Q: What does DFT-HSE06 give for a neutral vacant Ge site (next to 3 Ge and 1 Sn) in ordered Sn₀.₂₅Ge₀.₇₅ (P6₃mc) (32-atom cell) (remark: doubtful: the moment doesn't fit the electron count, so bands are partly filled on this k-mesh)?
A: The theoretical E_LUMO − E_HOMO is 0.000 eV, the total spin moment per cell is 0.983 μ_B and the highest spin moment of any atom is 0.191 μ_B.

Task: estimate the DFT-r2SCAN result for a Sb-for-Si substitution in FeSi-type RhSi (1 in 16).
Answer: theoretical E_LUMO − E_HOMO 0.000 eV

Task: estimate the DFT-HSE06 result for cubic Na₃SbSe₄ (I4̄3m).
Answer: theoretical E_LUMO − E_HOMO 1.849 eV

Task: estimate the HSE06+D3(BJ) result for a neutral S-on-Mg antisite (site 3 of 3) in Mg6ZnS7 (R-3m) (42-atom cell).
Answer: theoretical E_LUMO − E_HOMO 1.178 eV, total spin moment per cell 2 μ_B and highest spin moment of any atom 0.646 μ_B